First-principles data

Task: estimate the PBEsol result for an isolated sheet of monoclinic TaMo2S6 in Cm, No. 8 (2L).
Answer: electronic DOS in a window of about ±0.2 eV centered on the Fermi energy 0.324 states/eV per atom

Q: What does rVV10 give for a neutral Cl vacancy (site 4 of 6) in MoNCl3 in P-1 (40-atom cell)?
A: The net spin magnetization integrated over the cell is 1 μ_B.

Task: estimate the PBEsol result for iridium incorporated on the ruthenium sublattice (Ir_Ru) in orthorhombic TaRuP in Pnma, No. 62 (substituted fraction x = 1/8).
Answer: electronic DOS in a window of about ±0.4 eV centered on the Fermi energy 0.382 states/eV per atom

Q: What does PET-OMat-S (machine-learned potential) give for Co4Ni in I4/m?
A: The GH is 94.83 GPa, the E_VRH is 239.6 GPa, the elastic modulus C11 is 274.7 GPa, the elastic modulus C12 is 104.3 GPa, the elastic modulus C13 is 130.4 GPa and the elastic modulus C33 is 240.1 GPa.